Computed values

r2SCAN+rVV10 predicts that CeBaSe4 (C2/m, monoclinic) has a Se–Se nearest-neighbor distance of 2.37 Å, a shortest Ce–Se distance of 2.95 Å and a shortest Ba–Se distance of 3.20 Å.
r²SCAN gives Pt3PdMn2 (Pmc21, orthorhombic) an average Bader charge of Mn of 1.02 e, an average Bader charge of Pd of -0.30 e and an average Bader charge of Pt of -0.58 e.
r²SCAN predicts that Ti2AuSn (I4/mmm) has a n(Ti 3d) per atom summed over filled states of 3.0, an EF-referenced center of mass of the occupied Ti 3d partial DOS of -1.76 eV, a n(Au 5d) per atom summed over filled states of 9.5, an EF-referenced center of mass of the occupied Au 5d partial DOS of -5.42 eV, a n(Sn 5s) per atom summed over filled states of 1.4 and an EF-referenced center of mass of the occupied Sn 5s partial DOS of -8.34 eV.
r²SCAN gives Co7W (P-6m2, hexagonal) a reflectance at a wavelength of 450 nm of 66 %, a reflectance at a wavelength of 550 nm of 64 %, a reflectance at a wavelength of 633 nm of 66 % and a reflectance at a wavelength of 650 nm of 65 %.